DFT results

1. Si2H6 adsorbed on Si-terminated CoSi2(111) precovered with 3.4 (EtCp) per nm², 1.49 nm² cell: RPBE//rev-vdW-DF2 (remark: the same calculation in rev-vdW-DF2 missed its lab check on clean surfaces; the layer has a lower arrangement that the search missed; the clean surface's cell may differ in width) ΔΔE_ads vs. clean surface (positive = weaker binding) 0.07 eV